DFT results

Crystal	Case	Theory	Remark	Isotropic ¹⁹⁹Hg hyperfine coupling a [MHz]	Anisotropic ¹⁹⁹Hg hyperfine constant b (A∥ = a + 2b) [MHz]
α-Al<sub>2</sub>O<sub>3</sub>	mercury-on-aluminum substitution (Hg<sub>Al</sub>), charge +2, spin 1/2, about C1 symmetry, nucleus: Hg with 6 O at 2.00 to 2.18 Å, part of the defect, 2.18 Å from the atom with the most spin	DD-PBE0 on HSE06 geometries	the isotropic part lacks core polarization	-1433	97.0